| formula | space group | case | method | remark | result |
|---|---|---|---|---|---|
| In/Nb co-doped tetragonal ZrO2 (P42/nmc) with 6.25% In and 6.25% Nb on the cation sites | - | stress-free, Zr28In2Nb2O64 SQS supercell, one configuration | r²SCAN+rVV10 | this method missed its lab check | mean static permittivity (at fixed strain) 60.2; lowest principal static permittivity (at fixed strain) 18.0; middle principal static permittivity (at fixed strain) 80.0; highest principal static permittivity (at fixed strain) 82.7 |
| silicon (100)-(2×1) surface with one OH group and one hydrogen atom per dimer and the groups lined up on one side of the row | - | band of the torsion of CH3 bonded to C (mixed with the skeletal bend at Hf bonded to three N and O; skeletal bend at N bonded to two C and Hf; one mode per cell) at the reacting site after the step O-H* + Hf(NEtMe)4 → O-Hf(NEtMe)3* + HNEtMe, slab model with a cell area of 1.2 nm² | rev-vdW-DF2 | the product may have lower forms | harmonic wavenumber 305 cm-1 |
| Σ31 (7-32)[11-2] symmetric tilt grain boundary in CsCl-type RuAl | - | - | RPBE | not checked against measurements | grain boundary energy 1.572 J/m² |
| hydroxylated monoclinic ZrO2(-111), with 4.5 bridging OH per nm² | - | reaction O-H* + HfCl4 → O-HfCl3* + HCl at a full inhibitor layer of bis(dimethylamino)dimethylsilane (bound by SiMe2(NMe2)2 + H* → SiC4H12N* + C2H7N; 2.3 per nm²), 1.33 nm² cell | r²SCAN+rVV10 | not checked against measurements; other bonds change too; the reference layer relaxed to a lower form | reaction energy (from the separated reactants to the separated products) 1.95 eV |
| B–F pair (neutral atoms, isolated) | - | lowest-energy state found, zero impact parameter, as a function of c.m. collision energy | scalar-relativistic ωB97M-V | not checked against measurements | distance of closest approach (at 1000 eV) 0.2102 Å; distance of closest approach (at 3000 eV) 0.113 Å |
| B-doped wurtzite GaN with B on 16.7% of cation sites | - | Ga40B8N48 SQS (one configuration), (0001) film strained biaxially by 0%, homogeneous +P to -P or reverse switching through the layered hexagonal structure | r2SCAN | not checked against measurements | switching barrier 397.0 meV per formula unit; energy of the reversed state relative to the start, with the dopants left in place 4.8 meV per formula unit |
| adsorbed SiCl4 on an unsupported WSe2 monolayer | - | 0.66 intact molecules per nm² | RPBE-D3//r²SCAN+rVV10 | not checked against measurements | adsorption energy (negative if bound) -0.46 eV |
| diamond-cubic Ge | Fd-3m | interstitial H (H_i), at the measured lattice, charge -1, C3v symmetry, local vibrational mode: the 2nd highest of 2, a bend or wag of H across its bond to Ge, 2-fold degenerate | r2SCAN | the cell may be too small | isotope shift of the harmonic wavenumber (D in place of the defect's H) -215.8 cm-1; harmonic H/D wavenumber ratio (D in place of the defect's H) 1.408 |
| interstitial H in amorphous In-Ga-Zn oxide (In:Ga:Zn = 4:2:3) | - | 168-atom sample no. 5 | DD-PBE0 + transition-state theory with r²SCAN prefactors | a learned potential made the glass; the activation energy is too high, to judge by measurements | log10 of the defect's diffusivity in cm²/s (charge +1, at 100 °C) -20.3; log10 of the defect's diffusivity in cm²/s (charge +1, at 200 °C) -16.1; log10 of the defect's diffusivity in cm²/s (charge +1, at 300 °C) -13.3; log10 of the defect's diffusivity in cm²/s (charge +1, at 400 °C) -11.3 |
| substitutional Zr on the Ti site in amorphous Ti42C17N41 | - | site-averaged | r2SCAN | a learned potential made the glass | Bader charge of Zr 2.10 e; Bader volume of Zr 11.2 Å³; magnetic moment of Zr 0.0 μB; distance from Zr to its nearest atom 2.08 Å |
| the bcc W(001) / 4 atomic planes of rock-salt TiN(001) / bcc W(001) junction | - | listed from the bottom up, strained by up to 2.9%, close-packed rows parallel | PBEsol + Landauer transport | the same calculation in r2SCAN missed its lab check on sharp joins of pure metals; an idealized interface | specific resistance 6.03 fΩ m²; mean electron reflection probability 86.3 %; Landauer conductance per area 0.1430 ×10¹⁵ S/m² |
| GeH⁻ formation through loss of neutral GeH3 in DEA to gaseous GeH(GeH3) | - | - | r²SCAN-D4//ωB97X-D3(BJ) | not checked against measurements | thermochemical threshold energy at 0 K 0.92 eV |
| adsorbed CH3C(CH3)NCCH3 on Si-terminated CoSi2(111) | - | - | rev-vdW-DF2 | - | net Bader charge on the adsorbate -0.97 e; work function change on adsorption (one adsorbate per 1.12 nm²) -1.30 eV; highest harmonic wavenumber of the adsorbate 3029 cm-1 |
| reaction Co(Me-amd)2(g) + Al(C2H5)3(g) → CoAl(s) + 2 CH3CN(g) + 4 C2H4(g) + 2 HCN(g) + 9/2 H2(g) | - | Me-amd: N,N'-dimethylacetamidinate | ωB97M-V with measured sublimation enthalpies and rev-vdW-DF2's formation energy of the solid | this method missed its lab check | reaction enthalpy at 298 K 4.98 eV |
| bare (0001) β-Si3N4 | - | intact adsorbed HCl, adsorption density 0.67 nm⁻² | r²SCAN on r²SCAN+rVV10 geometries | the surface is metastable, as it has a lower form; at best metastable, as a reacted form is lower | shift of the vacuum level by the adsorbate (relative to the adsorbate-free surface) -0.59 eV |
| polar orthorhombic (Pca21) Hf0.5Zr0.5O2 with In on 12.5% of the cation sites and compensating vacancies on 3.12% of the O sites | - | stress-free, one quasi-random Hf14Zr14In4O62 cell | r²SCAN+rVV10 | - | volume per cation site 33.78 Å³; mean polar displacement of the anions from their fluorite sites 0.227 Å |
| unsupported (0001) nanosheet of 6 cation layers taken from the wurtzite polymorph of AlN (P6_3mc) | - | 2×2 supercell, 4 NH2⁻ adsorbed on the positive surface and as many H⁺ on the negative surface per 33 Å² cell | r²SCAN+rVV10 | not checked against measurements | mean bond length of N bound to 4 cations (at the polarization's positive face) 1.89 Å; mean Bader charge of N bound to 4 cations (at the polarization's positive face) -2.40 e; mean bond length of NH2 bound to 1 cation (at the polarization's positive face) 1.84 Å; mean Bader charge of NH2 bound to 1 cation (at the polarization's positive face) -0.67 e |
| a-InGaZnO (In:Ga:Zn = 2:1:1) | - | Zn atom (bonded to 4 O at 1.94 to 2.05 Å), defect-free, melt-quenched sample 6 | r2SCAN | such values missed their lab check; a learned potential made the glass; the sign means little, as η is near 1 | quadrupole coupling C_Q of ⁶⁷Zn -21.9 MHz; field-gradient asymmetry η 0.95 |
| gas-phase dissociative electron attachment e⁻ + Si(nPr)Cl2 → Si(nPr)Cl⁻ + Cl | - | - | ωB97M-V//ωB97X-D3(BJ) | not checked against measurements | thermochemical threshold energy at 0 K 2.47 eV |
| the aqueous equilibrium [GeCl(OH)3] + Cl⁻ + H⁺ ⇌ [GeCl2(OH)2(H2O)] | - | - | r²SCAN-D4/SMD//B3LYP-D4 with no outer waters and a literature proton hydration energy | not checked against measurements, and ωB97M-V/SMD's mean absolute error on binding constants is 8.1 log units | log10 of the equilibrium constant at 25 °C 1.5 |
| gas-phase dissociative ionization e⁻ + InMe(NHtBu) → InMe + NHtBu⁺ (rearranged) + 2 e⁻ | - | - | ωB97M-V//ωB97X-D3(BJ) | not checked against measurements | thermochemical threshold energy at 0 K 6.28 eV |
| α-cristobalite SiO2(101) surface with 4.9 single silanol groups per nm² | - | N atom (in a molecule with no bond to the surface; bonded to 2 C and Si; accepting an H bond from O) of intact adsorbed SiH(NMe2)3, adsorption density 0.61 nm⁻² | HSE06 ΔSCF on r²SCAN+rVV10 geometries | not checked against measurements | core-level N 1s binding-energy shift (relative to N bonded to 2 C and Si in gaseous SiH(NMe2)3) 0.34 eV |
| wurtzite AlN co-doped with Zn (12.5% of cation sites) and Sn (12.5% of cation sites) | - | stress-free, Al36Zn6Sn6N48 SQS supercell, one configuration | r²SCAN+rVV10 | - | mean Born effective charge of Al (perpendicular to c) 2.58 e; mean Born effective charge of Al (along c) 2.71 e; mean Born effective charge of Sn (perpendicular to c) 3.22 e; mean Born effective charge of Sn (along c) 3.49 e; mean Born effective charge of Zn (perpendicular to c) 1.82 e; mean Born effective charge of Zn (along c) 1.97 e |
| Σ11 (113)[1-10] symmetric tilt grain boundary in fcc Cu | - | pulled along its normal at 0 K with the lateral lattice held, 22-site bicrystal 2.5 Å across at its narrowest with boundaries 12 Å apart, 450 eV cutoff, strain counted from the clean bicrystal's length | r2SCAN | - | distance between the Cu-Cu neighbours that the load stretches most (at the highest stress) 2.96 Å; radius of the largest void, to the nearest nucleus (at the highest stress) 2.0 Å; largest lateral slip between neighbouring atoms (at the highest stress) 0.1 Å |
| amorphous TiO2 with 4.1 OH/nm² | - | reaction C2H5O* + H2 → EtOH + H* at a full inhibitor layer of ethanol (bound by EtOH + OH* → C2H5O* + H2O; 4.1 per nm²), 1.46 nm² periodic slab model | HSE06-D3(BJ)//r²SCAN+rVV10 | r2SCAN+rVV10 missed its lab check on layers' densities and losses; one patch of a glass that a learned potential made | activation barrier (from the adsorbed state) 1.34 eV; transition-state energy (relative to the separated reactants) 1.23 eV; reaction energy (from the separated reactants to the adsorbed products) 0.92 eV; reaction energy (from the separated reactants to the separated products) 1.35 eV; desorption energy of the gaseous product 0.43 eV |
| a-InGaZnO (In:Ga:Zn = 3:2:1) | - | Ga atom (bonded to 5 O at 1.86 to 2.24 Å), defect-free, melt-quenched sample 2 | r2SCAN | such values missed their lab check; a learned potential made the glass | quadrupole coupling C_Q of ⁷¹Ga 11.0 MHz; field-gradient asymmetry η 0.68 |
| Si dangling bond with two Si and one O back bonds near the Si(001)/HfSiO4 interface | - | 0.6 Å into the Si from interface 2, the lower (001) face of Si against HfSiO4, total charge 0, reaction: Si• + H2 → Si-H + H | LC-ωPBE | one path at one site in one model; the released atom ends up bonded, not free; the same calculation in HSE06 missed its lab check | forward barrier 1.08 eV; reverse barrier 1.66 eV; reaction energy (final less initial state) -0.58 eV |
| GaN(0001) surface terminated by OH on three quarters of the top Ga and by H2O on the remaining quarter | - | reaction SiMe3(NMe2) → SiC5H15N(H)* (in which the surface's O-H bond parts, with what it took from the surface in brackets; SiMe3(NMe2) = (dimethylamino)trimethylsilane), 1.05 nm² periodic slab model | HSE06-D3(BJ)//r²SCAN+rVV10 | not checked against measurements; the polar slab has an unscreened field; the slab has a lower form | reaction energy (from the separated reactants to the adsorbed products) -0.86 eV |
| zinc-blende GeSi | F-43m | substitutional Er impurity at the Si site (ErSi), chemical potentials referenced to the elemental phases | HSE06 | the guest's 4f shell is frozen; not checked against measurements | formation energy with Fermi level in mid gap 1.85 eV; most stable charge with Fermi level in mid gap -1 e; formation energy with Fermi level at valence band top (charge -1) 2.39 eV |
| EtOH adsorbed on hydroxylated wurtzite ZnO(0001), with 5.6 bridging OH per nm² | - | coverage 0.92 per nm², reacted: split into C2H5O (on Zn) and H (on O), 1 O-H bond opened | r²SCAN+rVV10 | not checked against measurements; the slab has an unscreened polarization field; other products may be lower | reactive adsorption energy from the gas (negative if exothermic) -1.39 eV |
| ferroelectric orthorhombic HfO2 | - | substitutional Cd impurity at the Hf site (CdHf) | r²SCAN with HSE06 band edges + a polaron self-interaction correction | a charge may not be stable; such peaks were too low in GaN | emission peak if radiative (electron capture at charge -1) 3.87 eV |
| amorphous In-Zn oxide (In:Zn = 1:3) | - | Zn atom (bonded to 4 O; 2.62 Å from the defect) at interstitial H (charge +1; as a hydroxyl; nearest metals Zn at 2.5 Å, Zn at 2.5 Å, Zn at 2.6 Å, Zn at 2.6 Å and Zn at 2.6 Å) | HSE06 on r²SCAN geometries | such values missed their lab check; a learned potential made the glass; includes a lasting rearrangement of the glass | quadrupole coupling C_Q of ⁶⁷Zn 28.2 MHz |